We ran PBEsol ΔSCF on r2SCAN geometries on the oxygen-sulfur pair (O(i)–S(O)) in α-quartz SiO2 (charge -2, atom: S with 1 Si at 1.97 Å, part of the defect) (remark: such values missed their lab check, which had only other elements) and found that its S 2p core-level shift with respect to S_O in the 0 charge state is -3.92 eV.
When a fluorine substitutional on sulfur (FS) in 2H-MoS2 (2H polytype, at the measured lattice, charge -1, atom: S with 3 Mo at 2.39 to 2.43 Å, 3.5 Å from the defect) is calculated with r2SCAN ΔSCF (remark: such values missed their lab check, which had only other elements), the ΔBE(S 2p) vs. defect-free bulk is -0.54 eV, the S 2p BE shift due to initial-state effects, relative to the perfect lattice is -0.50 eV and the ΔEB(S 2p) due to final-state effects (vs. the pristine host) is -0.04 eV.
When C on S's site next to a vacancy of W in 2H-WS2 (P63/mmc) (2H polytype, at the measured lattice, charge -2, atom: S with 1 C at 1.79 Å and 2 W at 2.42 to 2.43 Å, 1.8 Å from the defect) is calculated with r2SCAN ΔSCF (remark: such values missed their lab check, which had only other elements), the ΔBE(S 2p) vs. defect-free bulk is -0.17 eV, the S 2p BE shift due to initial-state effects, relative to the perfect lattice is -0.25 eV and the ΔEB(S 2p) due to final-state effects (vs. the pristine host) is 0.08 eV.